{"formula": "tetragonal CoTe", "sg": "P4/nmm", "case": "Au replacing Co, 1 in 16", "xc": "vdW-DF-cx", "remark": "doubtful: it includes the strain energy of another functional's geometry", "substitution energy [eV]": 0.78}